1. FePd2O6, sheet: LDA (remark: doubtful) workfunction 7.35 eV
2. PtAgBi2 [No. 164], (10-10) facet, 3.8 Å thick layer: PBEsol E_surf 0.53 J/m^2
3. La2AgCu, (110) film, ~8 Å thick, outermost Ag replaced by Mg: PBEsol workfunction 3.23 eV
4. Zr2O [No. 149], neutral O-site vacancy (site 1 of 5), simulation box of 36 atoms: HSE06 electronic DOS in a window of about ±0.4 eV centered on the Fermi energy 0.291 states/eV per atom
5. La6Co6Ni6As11P [No. 21]: r2SCAN a 5.947 angstrom, b-axis lattice constant 17.86 angstrom, unit-cell edge length c 9.399 angstrom
6. Au5InSn6 [No. 164], Zn substituting for Sn (site 3 of 3), 1 in every 18 substituted: r2SCAN electronic DOS in a window of about ±0.4 eV centered on the Fermi energy 0.376 states/eV per atom
7. Sr2GdRuO6 [P21/c]: HSE06 (remark: not the ground state) calculated largest energy gap near the Fermi level 2.240 eV, calculated energy of the lowest unoccupied state relative to the highest occupied state 2.240 eV, max. atomic spin moment ms 6.839 Bohr magnetons
8. W2MoS4Te2 [Cm], sheet, 1 layer: r2SCAN+rVV10 (remark: doubtful) electron effective mass m* 0.61 m₀
9. Ca5MgS6 [No. 12], neutral Ca-site vacancy (site 1 of 3), simulation box of 36 atoms: DD-r2SCANH (remark: doubtful: the moment doesn't fit the electron count, so bands are partly filled on this k-mesh) calculated largest energy gap near the Fermi level 3.526 eV, calculated energy of the lowest unoccupied state relative to the highest occupied state 0.000 eV, total magnetic moment per cell 1.5 Bohr magnetons, max. atomic spin moment ms 0.255 Bohr magnetons
10. CoPt2Cu2 [R-3m]: EAM (force field) C44 43.35 GPa, Poisson's ratio νH in the Hill approximation 0.367, polycrystalline P-wave velocity 3.939 km/s, transverse sound velocity vt of the polycrystalline aggregate 1.804 km/s, Debye temperature from elastic wave velocities 259.6 K
11. CeCo3B2 [No. 191], neutral Ce-site vacancy, 36-atom supercell, referenced to the pure elements: r2SCAN (remark: doubtful) formation energy E_f 3.27 eV
12. La2RuAlO6 [R-3], (11-20) surface, 11.1 Å film: HSE06 IP 5.20 eV
13. Fe2RhAu [No. 139], (100) facet, 3.8 Å thick layer: PBEsol calculated band gap Eg 0.00 eV
14. In6GaTe6Se [No. 8], neutral Te-site vacancy (site 4 of 6), simulation box of 42 atoms: mBEEF electronic DOS in a window of about ±0.4 eV centered on the Fermi energy 0.348 states/eV per atom
15. NiTeO4 [Imma], neutral Ni vacancy, 24-atom cell, from the pure elements: PBEsol (remark: not the ground state) formation energy E_f 1.11 eV
16. RuTlOCl4, neutral Tl vacancy in a sheet, 28-atom cell: rMS-RPBEl workfunction 6.70 eV
17. NbRu4CuAl4 [Amm2], neutral Al-on-Ru antisite (next to 4 Al, 4 Nb and 6 Ru), 40-atom cell: HSE06 electronic DOS in a window of about ±0.4 eV centered on the Fermi energy 0.237 states/eV per atom
18. Ru2RhPt [No. 99]: PET-MAD-S 1.6 (machine-learned potential) bulk modulus 258 GPa
19. Ga2AlSb3 [Cmc21], (100) surface, 6.5 Å film: TASK EA 3.89 eV
20. CdZnO2 [No. 33]: MS1 calculated largest energy gap near the Fermi level 0.318 eV, calculated energy of the lowest unoccupied state relative to the highest occupied state 0.318 eV
21. NiTeS [No. 156], sheet, 2-layer-thick film: r2SCAN electronic DOS in a window of about ±0.2 eV centered on the Fermi energy 0.425 states/eV per atom
22. BaCa3Al8 [No. 8], Sn substituting for Al (site 2 of 4), 1 in every 24 substituted: PBEsol electronic DOS in a window of about ±0.4 eV centered on the Fermi energy 0.507 states/eV per atom
23. YNb2Ru3 [No. 123], (110) facet, 6.7 Å thick layer: PET-OMAD-S (machine-learned potential) E_surf 1.97 J/m^2
24. GdCu2Ge2 [I4/mmm], (100) surface, 6.0 Å film: PBEsol E_surf 1.60 J/m^2